With GGA-PBEsol, we obtain for Sc4RhAu2Ag in R-3m, #166 a formation energy per atom of -0.73 eV atom⁻¹.